r²SCAN+rVV10 run on α-cristobalite SiO2(101) with 4.9 single silanols per nm², band of the rock of CH3 bonded to N (mixed with the antisymmetric N-C stretch of CH3 bonded to N; the 3rd highest in wavenumber of 3 such; 6 modes per cell) at the reacting site after the step La-O-H* + Hf(NMe2)4 → La-O-Hf(NMe2)3* + HNMe2 (earlier: LaCp3 binds at O-H and loses Cp as CpH, then H2O replaces the grafted group's Cp with OH, releasing CpH (twice)), 1.6 nm² cell (remark: such values missed their lab check in r2SCAN+rVV10; other bonds also changed, which the equation doesn't show; the product may have lower forms) finished: harmonic wave number of the lowest-energy mode in the band = 1074 cm-1, harmonic wave number of the uppermost mode in the band = 1104 cm-1, band position in the harmonic approximation with the electric vector perpendicular to the surface = 1076 cm-1, harmonic vibrational frequency (E ∥ surface) = 1081 cm-1
r²SCAN+rVV10 run on (110)-oriented silicon with hydrogen surface termination outside the reaction site, band of the bend of SiH bonded to three Si (4 modes per cell) beside the reacting site before the step PH3(g) → PH2* + H* (at two bonded surface atoms (bare Ge and bare Ge)), 1.3 nm² surface cell finished: harmonic wave number of the lowest-energy mode in the band = 618 cm-1, harmonic wave number of the uppermost mode in the band = 635 cm-1